AgGaCl4 [P-42c] was studied in r2SCAN+rVV10, where its effective mass of electrons equals 0.47 m₀.

Within r2SCAN shifted to the HSE06 gap + SOC, NaLiPo [P4/nmm] is found to have a refractive index in the long-wavelength limit of 2.49, a high-frequency dielectric constant of 6.22, a real refractive index (589 nm) of 2.75, a Δn (long-wavelength limit) of 0.005, a birefringence value (Δn) at λ = 589 nm of 0.044 and a direct absorption onset at α = 1 μm⁻¹ of 1.40 eV.

Within DFT (r2SCAN), Ca2AgAu4Sn3 [P-4m2] is found to have a bare plasma frequency ω_pl of 4.94 eV, a v_F,rms of 7.83 ×10⁵ m/s, a bulk resistivity × electron mean free path of 16.4 ×10⁻¹⁶ Ω m², an ω_p,min of 4.44 eV, a ħω_p (max) of 5.18 eV and a resistivity–mean free path product along the best axis of 14.4 ×10⁻¹⁶ Ω m².

VCrZn4 [F-43m] was studied in DFT (r2SCAN), where its ε_2 at 0.5 eV excluding the intraband (Drude) term equals 14, its ε_2 at 0.75 eV excluding the intraband (Drude) term equals 9.1, its ε_2 at 1 eV excluding the intraband (Drude) term equals 13, its ε_2 at 1.25 eV excluding the intraband (Drude) term equals 11, its ε_2 at 1.5 eV excluding the intraband (Drude) term equals 14 and its ε_2 at 2 eV excluding the intraband (Drude) term equals 25.

La2MgCu4Zn3 [P-4m2] was studied in DFT (r2SCAN), where its D(E_F) equals 0.71 per eV per atom.

Within DFT (r2SCAN), Mn2FeGeC [C2/m] is found to have a zz component of the Mn electric-field-gradient tensor in its principal axis system of -11.3 ×10²¹ V/m², an electric field gradient asymmetry η at the manganese nucleus of 0.17, a Mn quadrupolar coupling constant C_Q (absolute value) of 90.0 MHz, a highest-frequency Mn NQR line of 26.9 MHz, a zz component of the Fe electric-field-gradient tensor in its principal axis system of -11.2 ×10²¹ V/m² and an electric field gradient asymmetry η at the iron nucleus of 0.33.

MnCu6Au2 [C2/m] was studied in DFT (r2SCAN), where its heat of formation equals -0.1 eV per atom.

Within DFT (r2SCAN), Y2CoCuGe4 [Amm2] is found to have an abs. cross section per particle volume (small sphere in water, 400–700 nm) of 14 μm²/μm³ and an abs. cross section per particle volume (small sphere in water, 700–1350 nm) of 5.6 μm²/μm³.